Simulation summary

At the DFT-PBEsol level, Br_Te in La2AsTe [R3m] (substituted fraction x = 1/13) shows an electronic DOS in a window of about ±0.4 eV centered on the Fermi energy of 0.512 states/eV per atom.
According to hybrid DFT (HSE06), V_In× (next to 2 Co and 8 In) in In8Co [P31m] (supercell size: 27 atoms) has an electronic DOS in a window of about ±0.4 eV centered on the Fermi energy of 0.430 states/eV per atom.
At the DFT (LDA) level, VZr3Te8 [R-3m] shows an electronic DOS in a window of about ±0.4 eV centered on the Fermi energy of 0.506 states/eV per atom, a spin polarization near the Fermi level of 40.67 % and a max. atomic spin moment ms of 1.681 Bohr magnetons.
According to DFT (LDA), Au_Pt in PtLaMgGe2 [I-4m2] (substituted fraction x = 1/5) has an electronic DOS in a window of about ±0.4 eV centered on the Fermi energy of 0.262 states/eV per atom.
At the DFT (r2SCAN) level, N_i× in In3RhMg2 [Pmma] (supercell size: 24 atoms) shows an electronic DOS in a window of about ±0.4 eV centered on the Fermi energy of 0.303 states/eV per atom.
At the DFT (r2SCAN) level, Zn_Mo (site 1 of 2) in MoN [P63/mmc] (with 6.25% zinc) shows an electronic DOS in a window of about ±0.4 eV centered on the Fermi energy of 0.354 states/eV per atom.
At the DFT (r2SCAN) level, Co_Pd in L12 Pd3V (substituted fraction x = 1/24) (remark: doubtful: the cells may be in different spin or electronic states, so their differences needn't come from the stated change) shows an electronic DOS in a window of about ±0.4 eV centered on the Fermi energy of 0.887 states/eV per atom, a spin polarization near the Fermi level of 51.45 % and a max. atomic spin moment ms of 2.061 Bohr magnetons.
According to hybrid DFT (HSE06), Ga_Zn (next to 8 Y and 6 Zn) in Zn5RhY6 [C2/m] (substituted fraction x = 1/15) has an electronic DOS in a window of about ±0.4 eV centered on the Fermi energy of 0.511 states/eV per atom.
At the DFT-PBEsol level, Zn_Al in AlInCu [Ima2] (with 12.5% zinc) shows an electronic DOS in a window of about ±0.4 eV centered on the Fermi energy of 0.357 states/eV per atom.
At the vdW-DF3-opt2 level, N_C in RhTi2C [R-3m] (substituted fraction x = 1/7) shows an electronic DOS in a window of about ±0.4 eV centered on the Fermi energy of 0.675 states/eV per atom.
According to rev-vdW-DF2, AgPd5Y2 [I4/mmm] has an electronic DOS in a window of about ±0.4 eV centered on the Fermi energy of 0.186 states/eV per atom.
According to DFT-PBEsol, a neutral vanadium-on-Ta antisite defect in MnVTa [Imma] (supercell size: 36 atoms) (remark: doubtful: the cells may be in different spin or electronic states, so their differences needn't come from the stated change) has an electronic DOS in a window of about ±0.4 eV centered on the Fermi energy of 1.079 states/eV per atom.